Within derived from a search for surface states (r2SCAN), YScO₂Te in Cmcm is found to have a share of the crystal's semilocal gap that the face keeps of 98 %.